First-principles data

With DFT-HSE06, we obtain for a Ga dangling bond (backed by three N) with added Cl near the interface of Al2SiO5 on GaN(0001) (0.8 Å into the GaN from interface 1, the Ga face, (0001), of GaN against Al2SiO5) (remark: one site in one model; the site was built around H, so may be tight; a lower structure may be missing; includes a wider rearrangement of the stack; not checked against measurements) an energy required to remove the Cl atom to a free neutral atom at fixed defect charge +1 of -0.35 eV.

With DFT-r2SCAN, we obtain for a Si dangling bond (backed by three Si, a model of the Pb1 centre) with added Cl near the interface of SiO2 on (001)-oriented Si (0.7 Å into the Si from interface 2) (remark: one site in one model; the site was built around H, so may be tight; a lower structure may be missing; not checked against measurements) an energy required to remove the Cl atom to a free neutral atom at fixed defect charge 0 of 3.75 eV, an energy required to remove Cl as a free atom with E_F at the top of the Si valence band of 3.75 eV, a binding energy relative to an isolated Cl atom with the Fermi level at Si midgap (positive = bound) of 3.75 eV and a BE relative to gas-phase atomic Cl (E_C − E_F = 0 in Si, positive = favorable binding) of 3.68 eV.

Calculations on a Ge dangling bond (backed by two Ge and one O) with added Cl near the interface of Al2O3 on Ge(001) (0.8 Å into the Ge from interface 1, the upper (001) face of Ge against Al2O3) with DFT-r2SCAN (remark: one site in one model; the site was built around H, so may be tight; a lower structure may be missing; not checked against measurements) yield an energy required to remove the Cl atom to a free neutral atom at fixed defect charge 0 of 3.38 eV, an energy required to remove Cl as a free atom with E_F at the top of the Ge valence band of 3.28 eV, a binding energy relative to an isolated Cl atom with the Fermi level at Ge midgap (positive = bound) of 3.15 eV and a BE relative to gas-phase atomic Cl (E_C − E_F = 0 in Ge, positive = favorable binding) of 3.02 eV.

Calculations on Si_3≡Si• + Cl near the HfO2/Si(001) interface (0.7 Å into the Si from interface 2, the lower (001) face of Si against HfO2) with HISS (remark: one site in one model; the site was built around H, so may be tight; a lower structure may be missing; the passivant also bonds to other atoms; not checked against measurements) yield an energy required to remove the Cl atom to a free neutral atom at fixed defect charge 0 of 4.24 eV, an energy required to remove Cl as a free atom with E_F at the top of the Si valence band of 4.20 eV, a binding energy relative to an isolated Cl atom with the Fermi level at Si midgap (positive = bound) of 3.84 eV and a BE relative to gas-phase atomic Cl (E_C − E_F = 0 in Si, positive = favorable binding) of 3.13 eV.

Calculations on a near-interfacial Si DB (three back bonds to C) with added Cl in a stack of SiO2 on {0001}-oriented 4H-SiC (0.8 Å into the 4H-SiC from interface 1, the Si face, (0001), of 4H-SiC against SiO2) with DFT-r2SCAN (remark: one site in one model; the site was built around H, so may be tight; a lower structure may be missing; not checked against measurements) yield an energy required to remove the Cl atom to a free neutral atom at fixed defect charge 0 of 3.00 eV, an energy gained on binding a free Cl atom with the Fermi level at the top of the 4H-SiC valence band of 1.74 eV, a binding energy relative to an isolated Cl atom with the Fermi level at midgap of 4H-SiC (positive = bound) of 3.00 eV and an E_bind(Cl) (isolated-atom reference, exothermic positive, E_F = E_CBM of 4H-SiC) of 3.00 eV.

Calculations on a Si dangling bond (backed by three Si, a model of the Pb1 centre) with added Cl near the interface of Si4O5N2 on (001)-oriented Si (1.1 Å into the Si from interface 2) with HISS (remark: one site in one model; the site was built around H, so may be tight; a lower structure may be missing; not checked against measurements) yield an energy required to remove the Cl atom to a free neutral atom at fixed defect charge 0 of 2.60 eV, an energy required to remove Cl as a free atom with E_F at the top of the Si valence band of 2.38 eV, a binding energy relative to an isolated Cl atom with the Fermi level at Si midgap (positive = bound) of 2.60 eV and a BE relative to gas-phase atomic Cl (E_C − E_F = 0 in Si, positive = favorable binding) of 2.60 eV.

With DFT-HSE06, we obtain for a Si dangling bond (backed by two Si and one O) with added Cl near the interface of HfO2/SiO2 on Si(001) (0.6 Å into the Si from interface 1, the upper (001) face of Si against SiO2) (remark: one site in one model; the site was built around H, so may be tight; a lower structure may be missing; not checked against measurements) an energy required to remove the Cl atom to a free neutral atom at fixed defect charge 0 of 3.81 eV, an energy required to remove Cl as a free atom with E_F at the top of the Si valence band of 3.41 eV, a binding energy relative to an isolated Cl atom with the Fermi level at Si midgap (positive = bound) of 3.81 eV and a BE relative to gas-phase atomic Cl (E_C − E_F = 0 in Si, positive = favorable binding) of 3.81 eV.

With HISS, we obtain for an O vacancy with added Cl near the interface of amorphous Al2O3 on amorphous InGaZnO4 (0.7 Å into the amorphous InGaZnO4 from interface 2) (remark: one site in one model; not checked against measurements) an energy required to remove the Cl atom to a free neutral atom at fixed defect charge +1 of 4.98 eV.

With HISS, we obtain for a Si dangling bond (backed by three O) with added Cl near the interface of SiO2 on Si0.75Ge0.25(110) strained to Si (4.3 Å into the amorphous SiO2 from interface 2) (remark: one site in one model; the site was built around H, so may be tight; a lower structure may be missing; not checked against measurements) an energy required to remove the Cl atom to a free neutral atom at fixed defect charge 0 of 4.77 eV, an E_b vs. free Cl atom (E_F = E_V of Si0.75Ge0.25, positive when bound) of 3.98 eV, an E_b vs. free Cl atom (E_F = E_v + E_g/2 in Si0.75Ge0.25, > 0 if bound) of 4.56 eV and a chlorine binding energy referenced to the isolated atom in the n-type limit (Fermi energy at the CBM of Si0.75Ge0.25, positive if favorable) of 4.77 eV.

Calculations on an O vacancy with added Cl near the interface of amorphous SiO2 on amorphous InGaZnO4 (model 2) (1.3 Å into the amorphous InGaZnO4 from interface 2) with DFT-HSE06 (remark: one site in one model; a lower structure may be missing; not checked against measurements) yield a binding energy of Cl relative to a free Cl atom (positive if bound), Fermi level at the VBM of amorphous InGaZnO4 of 0.38 eV, an energy released on binding a free Cl atom, with the Fermi level at mid-gap of amorphous InGaZnO4 of 1.69 eV and a detachment energy of chlorine as a free atom when the Fermi level lies at the conduction band edge of amorphous InGaZnO4 of 3.00 eV.

Calculations on oxygen vacancy with incorporated chlorine near the interface between amorphous HfO2 and the amorphous In2O3 beneath it (1.0 Å into the amorphous HfO2 from interface 1) with DFT-HSE06 (remark: one site in one model; a lower structure may be missing; not checked against measurements) yield an energy released on binding a free Cl atom, with the Fermi level at mid-gap of amorphous In2O3 of 1.81 eV and a detachment energy of chlorine as a free atom when the Fermi level lies at the conduction band edge of amorphous In2O3 of 2.82 eV.

Calculations on a Si dangling bond (backed by two Ge and one O) with added Cl near the interface of HfO2/SiO2 on Si0.75Ge0.25(001) strained to Si (0.4 Å into the Si0.75Ge0.25 from interface 4, the lower (001) face of Si0.75Ge0.25 against SiO2) with HISS (remark: one site in one model; the site was built around H, so may be tight; a lower structure may be missing; not checked against measurements) yield an energy required to remove the Cl atom to a free neutral atom at fixed defect charge 0 of 4.40 eV, an E_b vs. free Cl atom (E_F = E_V of Si0.75Ge0.25, positive when bound) of 4.34 eV, an E_b vs. free Cl atom (E_F = E_v + E_g/2 in Si0.75Ge0.25, > 0 if bound) of 4.40 eV and a chlorine binding energy referenced to the isolated atom in the n-type limit (Fermi energy at the CBM of Si0.75Ge0.25, positive if favorable) of 4.27 eV.

Calculations on an As dangling bond (backed by one Al, one Ga and one In) with added Cl near the interface of Al2O3 on As-terminated In0.5Ga0.5As(001) (0.8 Å into the In0.5Ga0.5As from interface 2, the lower As-terminated (001) face of In0.5Ga0.5As against Al2O3) with DFT-r2SCAN (remark: one site in one model; the site was built around H, so may be tight; a lower structure may be missing; the passivant doesn't stay bonded at the defect; the defect moves or rebonds away from this site; not checked against measurements) yield an energy required to remove the Cl atom to a free neutral atom at fixed defect charge -1 of 2.96 eV.

With HISS, we obtain for an O vacancy with added Cl near the interface of amorphous HfO2 on amorphous InGaZn4O7 (0.6 Å into the amorphous InGaZn4O7 from interface 1) (remark: one site in one model; a nearby site is lower; a lower state of another sort isn't counted; includes a wider rearrangement of the stack; a lower structure may be missing; not checked against measurements) a binding energy of Cl relative to a free Cl atom (positive if bound), Fermi level at the VBM of amorphous InGaZn4O7 of -0.08 eV, an energy released on binding a free Cl atom, with the Fermi level at mid-gap of amorphous InGaZn4O7 of 1.62 eV and a detachment energy of chlorine as a free atom when the Fermi level lies at the conduction band edge of amorphous InGaZn4O7 of 3.32 eV.

Calculations on an O vacancy with added Cl near the interface of amorphous Al2O3 on amorphous In3GaZn2O8 (0.4 Å into the amorphous In3GaZn2O8 from interface 1) with DFT-HSE06 (remark: one site in one model; a lower structure may be missing; not checked against measurements) yield a binding energy of Cl relative to a free Cl atom (positive if bound), Fermi level at the VBM of amorphous In3GaZn2O8 of 0.35 eV, an energy released on binding a free Cl atom, with the Fermi level at mid-gap of amorphous In3GaZn2O8 of 1.49 eV and a detachment energy of chlorine as a free atom when the Fermi level lies at the conduction band edge of amorphous In3GaZn2O8 of 2.62 eV.

With DFT-HSE06, we obtain for a Si dangling bond (backed by three Si) with added Cl near the interface of Al2O3 on Si(001) (0.9 Å into the Si from interface 1, the upper (001) face of Si against Al2O3) (remark: one site in one model; the site was built around H, so may be tight; a lower structure may be missing; not checked against measurements) an energy required to remove the Cl atom to a free neutral atom at fixed defect charge -1 of 1.64 eV.